With r²SCAN, we obtain for K₇CN₂ in C2/m a formation energy of -0.3 eV per atom. With r²SCAN, we obtain for Be7O6S in R3 a formation energy of -2.6 eV per atom. Calculations on ScW₂C₃ in P6₃/mmc with r²SCAN yield a formation energy of -0.4 eV per atom. With r²SCAN, we obtain for La₃CuNi₂O₉ in P-3c1 a formation energy of -2.4 eV per atom. Calculations on V₃SiB₆O₁₂NI in I-4c2 with r²SCAN+U yield a formation energy of -2.4 eV per atom. With r²SCAN, we obtain for Ca₂Mg₆SnN₆ in R-3 a formation energy of -0.7 eV per atom. With r²SCAN+rVV10, we obtain for AgMg₂InTe₄ in I-42m a formation energy of -0.7 eV per atom. Calculations on MgCdHf₂N₄ in R3m with r²SCAN+rVV10 yield a formation energy of -1.3 eV per atom. With r²SCAN, we obtain for GeSi₂P₄ in I-42m a formation energy of -0.1 eV per atom. Calculations on SrAgInP₂ in P3m1 with r²SCAN yield a formation energy of -0.6 eV per atom. Calculations on LiCu₂O₃ in Cc with r²SCAN yield a formation energy of -1.1 eV per atom. Calculations on ordered Ga₀.₂₅Al₀.₇₅As in P-43m with r²SCAN yield a formation energy of -0.6 eV per atom.